KBBF (Be2KBO3F2), neutral B monovacancy (VB), 36-atom simulation cell; DFT-PBEsol; net spin magnetisation per cell 3 μB; maximum atom-resolved spin moment 0.796 μB
r-BN, atomically thin sheet, 2L; r²SCAN+rVV10 (remark: doubtful); ionisation energy 6.09 eV
In2GaAs2Sb (Imm2), (100) surface, 6.5 Å film; DFT-PBEsol; CBM depth below vacuum 4.63 eV
ilmenite-type NaNbO3 (R-3), neutral Nb vacancy, 40-atom cell; DFT-PBEsol; net spin magnetisation per cell 5 μB; maximum atom-resolved spin moment 0.808 μB
GeSi2C2Sn (I-4m2), neutral Si vacancy, 30-atom cell, from the pure elements; DFT-r2SCAN; defect formation energy 0.83 eV
zinc-blende SiGe (F-43m), (110) surface, 11.8 Å film, hydrogen-capped; DFT-PBEsol; excess energy per unit surface area vs. the bulk and free H2 molecules 0.244 J/m^2
rock-salt NaBr (Fm-3m), (001) surface, 8.9 Å film; DFT-PBEsol; E_surf 0.15 J/m^2; vs expt.: surface energy = 0.178 J/m² ((001) face, extrapolated to 0 K, cleavage or contact angle)
wurtzite CdO (P63mc), Ag substituting for Cd, under -1% of biaxial strain in the (0001) plane, 25% Ag; DFT-PBEsol; unit cell dimension a 3.601 Å; unit cell dimension c 5.663 Å; average nearest-neighbor distance at the 4-coordinate dopant site 2.164 Å; relative change in mean atomic volume -2.042 %
(010)-oriented monoclinic MoWC2S2 surface (Cm), t_film = 3.7 Å; DFT-PBE (remark: doubtful: it includes the strain energy of another functional's geometry); E_surf -0.66 J/m^2
rhombohedral As2Se3 (R-3m); r²SCAN+rVV10 (remark: doubtful: it includes the strain energy of another functional's geometry); enthalpy of formation -0.10 eV per atom; vs expt.: As2Se3 (phase not stated): formation enthalpy = -102.51 kJ/mol (single crystal, 298.15 K)
rhombohedral Sn2KRbO3 (R-3m); DFT (LDA); enthalpy of formation -1.55 eV per atom
Pt2GeSi (Pmma), (100) surface, 9.8 Å film; DFT-PBEsol; E_surf 0.78 J/m^2
(010)-oriented orthorhombic MoW surface (Cmmm), t_film = 6.7 Å; DFT-r2SCAN; E_surf 3.40 J/m^2
cubic RuGe (Pm-3m); DFT-r2SCAN; unit cell dimension a 3.012 Å; crystallographic density Dx 10.55 g cm⁻³; average nearest-neighbor distance 2.609 Å; shortest nearest-neighbor distance 2.609 Å
Heusler ScCu2In (Fm-3m), (110) surface, 11.2 Å film; DFT-PBE; density of states within about 0.2 eV of the Fermi energy 0.539 states/eV per atom
orthorhombic Sb2Se3 (Pnma), atomically thin sheet, 2L; PBE+D3(BJ); cleaving energy 0.55 J/m^2
triclinic Ba4Si3GeO12 (P1); vdW-DF-cx; me* 0.50 m0
AgIn (P-6m2), (11-20) surface, 9.5 Å film; DFT-PBEsol; average nearest-neighbor distance 2.807 Å; vertical distance between the film's topmost and bottommost nuclei 8.346 Å; shortest nearest-neighbor distance 2.762 Å
tetragonal K2BrCl (P4/mmm), neutral K monovacancy (VK) (next to 2 Br and 4 Cl), 32-atom simulation cell; DFT-r2SCAN (remark: doubtful: the moment doesn't fit the electron count, so bands are partly filled on this k-mesh); theoretical maximum gap around the Fermi energy 5.484 eV; theoretical E_LUMO − E_HOMO 0.000 eV
β-Sn; PW91; theoretical band gap 0.00 eV; vs expt.: band gap = 0 eV (a metal, no gap)
MnP-type NiSi, Fe substitutional on Ni (FeNi), 1 out of 16; DFT-PBE; unit cell dimension a 5.207 Å; length of lattice vector b 3.298 Å; unit cell dimension c 5.686 Å; average nearest-neighbor distance at the 10-coordinate dopant site 2.477 Å; relative change in mean atomic volume -0.099 %
PbSi3CGe3 (Cm), (010) surface, 11.5 Å film; DFT (LDA); WF 4.56 eV
trigonal Al2PAs (P3m1); HSE06@PBE; theoretical minimum direct band gap 2.774 eV
(001)-oriented B1 MgSe surface, t_film = 10.9 Å; HSE06@PBE; ionisation energy 5.92 eV
monoclinic CdZnMg4O6 (Pm); SevenNet-l3i5+D3(BJ) (machine-learned potential); average volume per atom 10.1 Å³/atom
trigonal PtZrS4 (P3m1); vdW-DF-cx; theoretical maximum gap around the Fermi energy 0.347 eV; theoretical E_LUMO − E_HOMO 0.347 eV
(010)-oriented orthorhombic W2GeSi3 surface (Amm2), t_film = 9.1 Å; DFT-PBEsol; WF 4.44 eV
monoclinic Mg2SiGeO6 (Cm); SCAN (remark: doubtful: it includes the strain energy of another functional's geometry); enthalpy of formation -2.58 eV per atom
(11-20)-oriented rhombohedral SnHf surface (R-3m), t_film = 6.4 Å; DFT-PBEsol; average nearest-neighbor distance 2.934 Å; vertical distance between the film's topmost and bottommost nuclei 4.757 Å; shortest nearest-neighbor distance 2.888 Å
tetragonal ZnMgLa2 (P4/mmm); PW91; theoretical band gap 0.00 eV
(100)-oriented tetragonal MgHg2S2Se surface (I-4m2), t_film = 6.3 Å; DFT-PBEsol; ionisation energy 5.45 eV
cubic SnAuLi2 (F-43m); DFT-PBEsol; density of states within about 0.2 eV of the Fermi energy 0.249 states/eV per atom; average Fermi velocity 10.62 10⁵ m/s